Calculated properties

Calculations on the reaction MoOF5* + H2 → MoHF5(OH)* on amorphous Al2O3 with 7.2 OH per nm², carrying the product of MoF6 → MoF5* + F* (with one of the surface's O pulled off it and onto the Mo in the product's settled form, so that the unit has no bond to the surface) (surface cell area 1.11 nm², p = 10 Pa) with transition-state theory on ωB97M-V//r2SCAN+rVV10 (remark: not checked against measurements; one patch of a glass that a learned potential made; the precursor's own reaction is doubtful; the slab has a lower form; with estimated vibrations) yield a log10 of the rate constant from the adsorbed state in s⁻¹ at 250 °C of -13.2.